| formula | space group | system | theory | result |
|---|---|---|---|---|
| Pb2BiSbO6 | R-3, rhombohedral | - | r2SCAN | D_calc 9.22 g/cm^3; formation energy with respect to competing phases 56 meV per atom; cohesive energy of the solid 4.11 eV atom⁻¹ |
| LaPtSi | P-6m2, hexagonal | - | r2SCAN | D_calc 8.93 g/cm^3; formation energy with respect to competing phases 33 meV per atom; cohesive energy of the solid 5.98 eV atom⁻¹; N(EF) 0.65 per eV per atom |
| W6Co6Be | R-3m, rhombohedral | - | r2SCAN | D_calc 15.16 g/cm^3; formation energy with respect to competing phases 75 meV per atom; cohesive energy of the solid 6.11 eV atom⁻¹; N(EF) 0.78 per eV per atom |
| Mn2CrVO8 | Immm, orthorhombic | - | r2SCAN+U | D_calc 4.95 g/cm^3 |
| LiTl2CrCl6 | P-3m1 | - | r2SCAN+U | D_calc 4.52 g/cm^3; formation energy with respect to competing phases -9 meV per atom |
| As2TeSe2 | Cm, monoclinic | - | r2SCAN | D_calc 4.37 g/cm^3; formation energy with respect to competing phases 40 meV per atom; cohesive energy of the solid 2.67 eV atom⁻¹ |
| Mg3NiO4 | P4/mmm | - | r2SCAN+U | D_calc 4.38 g/cm^3; formation energy with respect to competing phases 6 meV per atom |
| BaRu2Ge2 | Fddd, orthorhombic | - | r2SCAN | D_calc 7.46 g/cm^3; formation energy with respect to competing phases -142 meV per atom; cohesive energy of the solid 5.02 eV atom⁻¹; N(EF) 0.27 per eV per atom |
| Sr2AuP | Fm-3m | - | r2SCAN | D_calc 6.32 g/cm^3; formation energy with respect to competing phases 64 meV per atom; cohesive energy of the solid 3.64 eV atom⁻¹ |
| K2TlReO6 | Fm-3m | - | r2SCAN | D_calc 6.79 g/cm^3; formation energy with respect to competing phases 92 meV per atom; cohesive energy of the solid 4.45 eV atom⁻¹ |
| Ni2SnS2 | Pbcn, orthorhombic | - | r2SCAN | D_calc 6.35 g/cm^3; formation energy with respect to competing phases 111 meV per atom; cohesive energy of the solid 4.03 eV atom⁻¹; N(EF) 0.46 per eV per atom |
| TmIrPd8 | P4/m, tetragonal | - | r2SCAN | D_calc 12.97 g/cm^3; formation energy with respect to competing phases 86 meV per atom; N(EF) 0.92 per eV per atom |
| K2PbS3 | Cc, monoclinic | without spin polarization | r2SCAN+rVV10 | D_calc 3.52 g/cm^3; cohesive energy of the solid 3.22 eV atom⁻¹ |
| Dy3Tl5 | Cmcm, orthorhombic | - | PBE | D_calc 11.53 g/cm^3; formation energy with respect to competing phases -14 meV per atom; N(EF) 0.57 per eV per atom |
| Li3AlSiO5 | Pna21, orthorhombic | without spin polarization | r2SCAN | D_calc 2.51 g/cm^3; cohesive energy of the solid 5.41 eV atom⁻¹ |
| RbLi2YSb2 | P-3m1, trigonal | - | r2SCAN+rVV10 | D_calc 4.22 g/cm^3; formation energy with respect to competing phases -1 meV per atom; cohesive energy of the solid 3.26 eV atom⁻¹ |